Calculated properties

With HSE06-D3(BJ)//r2SCAN+rVV10 with a CCSD(T) cluster correction, we obtain for the ligand transfer F* + CCl4 → Cl* + CFCl3, which hands Cl to a top Si atom (originally bonded to 3 O and 1 F) on amorphous SiO₂ surface with an F coverage of 4.1 nm⁻² (1.45 nm^2 surface supercell) (remark: not checked against measurements; one patch of a glass that a learned potential made; the surface is metastable, as it has a lower form) an adsorption energy before reaction (negative if bound) of -0.55 eV, a ΔE (separated reactants → separated products) of 0.46 eV, a reaction energy from the separated reactants to the adsorbed products, before desorption of 0.28 eV and a desorption energy of the volatile product of 0.19 eV.
With r2SCAN+rVV10, we obtain for the etch step (*Si)(*SiH)2Si• + CF3I(g) → (*Si)(*SiH)2SiI + CF3(g) (the dangling bond taking I from CF3I) on Si(110), with one H on each top Si atom (1.25 nm² cell) (remark: not checked against measurements) a reactant adsorption energy (negative if bound) of -0.27 eV, a ΔE_rxn with reactants and products at infinite separation of -0.60 eV, a reaction energy from separated reactants to adsorbed products of -0.76 eV and a desorption energy E_des of the volatile product of 0.16 eV.